DFT results

compound, symmetry, system, theory, remark, result
cubic Mn₃AuN, "Pm-3m, cubic", -, HSE, not the ground state, DOS within ~0.4 eV of E_F 0.177 states/eV per atom; spin polarisation in the vicinity of the Fermi level -41.90 %; maximum atom-resolved spin moment 3.719 Bohr magnetons
cubic CaCu₇O₁₂, "Im-3, cubic", "point defect V_Cu[0] (6-fold site), 40-atom supercell", HSE, -, DOS within ~0.4 eV of E_F 0.206 states/eV per atom
α-WC, -, "point defect Mg_W, Mg doping level: 6.25%", r2SCAN+SOC, -, DOS within ~0.4 eV of E_F 0.275 states/eV per atom
rhombohedral Sc₄Pd₂NiZn, "R-3m, rhombohedral", "point defect Sc_Zn[0], 32-atom supercell", HSE, -, DOS within ~0.4 eV of E_F 0.590 states/eV per atom
monoclinic ordered Y₂Si₁.₅Ge₁.₅, "Cm, monoclinic", -, MS2, -, DOS within ~0.4 eV of E_F 0.332 states/eV per atom
cubic Zr₆NiCl₁₅, "Im-3m, cubic", "point defect S_Cl (site 1 of 2), 1 in every 30 substituted", GGA-PBEsol, -, DOS within ~0.4 eV of E_F 0.283 states/eV per atom
hexagonal Hf₂GaN, "P6₃/mmc, hexagonal", "point defect V_Hf[0], 32-atom supercell", r²SCAN, -, DOS within ~0.4 eV of E_F 0.290 states/eV per atom
tetragonal Fe₂Co₃, "I4/mmm, tetragonal", "point defect Ni_Co (8-fold site), 1 in every 15 substituted", HSE, -, DOS within ~0.4 eV of E_F 0.227 states/eV per atom; spin polarisation in the vicinity of the Fermi level -14.91 %; net magnetic moment of the simulation cell (spin only) 58.14 Bohr magnetons; maximum atom-resolved spin moment 3.257 Bohr magnetons
trigonal PtAgBi₂, "P-3m1, trigonal", "point defect Si_Bi, 1 in every 18 substituted", r2SCAN+SOC, -, DOS within ~0.4 eV of E_F 0.364 states/eV per atom
trigonal Rb₂LiVBr₆, "P-3m1, trigonal", -, r²SCAN, "doubtful: the run may have ended in a false, metastable or unconverged electronic or spin state", DOS within ~0.4 eV of E_F 0.331 states/eV per atom
TaRh, P4/nmm, "neutral O interstitial, 32-atom cell", HSE, -, DOS within ~0.4 eV of E_F 0.595 states/eV per atom
monoclinic Sc₅AsTe₅, "C2/m, monoclinic", "point defect V_Sc[0] (site 3 of 3), 33-atom supercell", GGA-PBEsol, -, DOS within ~0.4 eV of E_F 0.302 states/eV per atom
cubic LaAgZn₂, "Fm-3m, cubic", "point defect V_La[0], 32-atom supercell", r2SCAN+rVV10+SOC, -, DOS within ~0.4 eV of E_F 0.537 states/eV per atom
LaPtGeSi, P21/m, -, HSE, -, DOS within ~0.4 eV of E_F 0.297 states/eV per atom
π-Mg₃FeAl₉Si₅, -, "point defect Cd_Al (3-fold site), 1 in every 18 substituted", GGA-PBEsol, -, DOS within ~0.4 eV of E_F 0.245 states/eV per atom
BaZnGa, P63/mmc, -, HISS, -, DOS within ~0.4 eV of E_F 0.702 states/eV per atom
Ba3MnN3, P63/m, "Sr substituting for Ba, 1 in 12", HSE, doubtful: the cell isn't fully relaxed, DOS within ~0.4 eV of E_F 0.112 states/eV per atom; spin polarisation in the vicinity of the Fermi level 46.98 %; net magnetic moment of the simulation cell (spin only) 8 Bohr magnetons; maximum atom-resolved spin moment 1.916 Bohr magnetons
orthorhombic TaPt, "Pmma, orthorhombic", "point defect V_Pt[0] (site 1 of 2), 24-atom supercell", BLYP, -, DOS within ~0.4 eV of E_F 0.628 states/eV per atom
cubic V₃Co, "Pm-3n, cubic", "point defect Bi_V, 1 in every 24 substituted", r2SCAN+rVV10, "doubtful: the average over energy may be far from the value at the Fermi level itself, and can even change the other way", DOS within ~0.4 eV of E_F 0.944 states/eV per atom
trigonal Mg₃Y₃CuZnGa, "P3, trigonal", -, HISS, -, DOS within ~0.4 eV of E_F 0.539 states/eV per atom
monoclinic Ge₆Si₅C, "Cm, monoclinic", -, GGA-PBEsol, -, DOS within ~0.4 eV of E_F 0.100 states/eV per atom
orthorhombic Rh₂Cd₅, "Pbam, orthorhombic", "point defect V_Cd[0] (site 3 of 3), 28-atom supercell", HSE, -, DOS within ~0.4 eV of E_F 0.267 states/eV per atom
triclinic MgCu₃Zn₉, "P-1, triclinic", -, GGA-PBEsol, -, DOS within ~0.4 eV of E_F 0.286 states/eV per atom
orthorhombic Ta₃Nb₄N₇, "Amm2, orthorhombic", "point defect Hf_Nb (site 4 of 4), Hf doping level: 12.5%", mBEEF, -, DOS within ~0.4 eV of E_F 0.210 states/eV per atom